DFT results

r2SCAN+rVV10, with faces that PET-OMat relaxed and DFT didn't run on NaLa5S8 (I-4, no. 82), face: (0 0 1) finished: formation energy of a 5 nm particle, from slabs that a learned potential alone relaxed = -2.332 eV per atom
r2SCAN, with faces that PET-OMat relaxed and DFT didn't run on U3Cu3Sn4 (I-43d, no. 220), face: (1 0 0) finished: formation energy of a 5 nm particle, from slabs that a learned potential alone relaxed = -0.06 eV per atom